Calculations on a capacitor stack at 0 V (film: wurtzite Al₀.₆₇Sc₀.₃₃N (0001), both electrodes: Ru (0001)) (8 cation planes thick, ordered alloy with zigzag chains of the rarer cation, hcp Ru strained to fit the film, abrupt single-domain model, with 1/3 N removed for each outermost cation at its top interface) with LDA on r2SCAN+rVV10 geometries (remark: not checked against measurements) yield a difference between the polarities in the two interfaces' mean electron barrier (polarized up minus down) of -0.41 eV and an energy difference between the polarities (polarized up minus down) of 0.44 J/m². With LDA on r2SCAN+rVV10 geometries, we obtain for a shorted metal-ferroelectric-metal structure of Pca2_1 Hf₀.₅Zr₀.₅O₂(001) with O-terminated IrO₂(100) as top and bottom electrodes (8 cation planes thick, ordered alloy, rutile IrO2 strained to fit the film, abrupt single-domain model, polarization counted from cubic fluorite, with 1/2 O added and 1/2 H added for each outermost cation at its top interface) (remark: not checked against measurements; sensitive to spin) a difference between the polarities in the two interfaces' mean electron barrier (polarized up minus down) of 0.88 eV.